| Compound | Space group | Case | Functional | Remark | Result |
|---|---|---|---|---|---|
| ordered W0.5Mo0.5S1.5Se0.5 | - | nanosheet | DFT (LDA) | doubtful | ionisation energy 5.70 eV |
| marcasite FeS2 | Pnnm | -1.6% uniaxial strain along [001] | PBE0 | - | calculated VBM–CBM gap 2.70 eV |